Calculated properties

compound  symmetry  functional  electronic density of states near the Fermi level (within about 0.2 eV) [states/eV per atom]
Au2 Pd2 Zn1  #139  r2SCAN-L  0.264